When Bi-doped diamond (Fd-3m) with [Bi] = 2.8×10²¹ cm⁻³ (1.56 at.% on C sites) (periodic array of neutral dopants, at the undoped r2SCAN lattice, no spin-orbit coupling) is calculated with HSE06 on r2SCAN geometries (remark: this method missed its lab check), the computed change in the gap between the host-like VBM and CBM on doping is -0.593 eV.
When I-substituted CdTe (F-43m, 6.25% I occupancy on the Te site, 9.0×10²⁰ cm⁻³) (periodic array of neutral dopants, at the undoped r2SCAN+rVV10 lattice, no spin-orbit coupling) is calculated with r2SCAN meta-GGA (remark: the same calculation in HSE06 missed its lab check), the computed change in the gap between the host-like VBM and CBM on doping is 0.009 eV.